orthorhombic As$_2$O$_5$, vacancy on the As sublattice, crystallographic site 4a located at 0.12, 0.65, 0.9
functional: HSE06 hybrid DFT
transition level above valence band (+1/0): 1.97 eV
transition level below conduction band (+1/0): 1.79 eV
transition level above valence band (0/-1): 2.38 eV
transition level below conduction band (0/-1): 1.39 eV
transition level above valence band (-1/-3): 3.08 eV
transition level below conduction band (-1/-3): 0.68 eV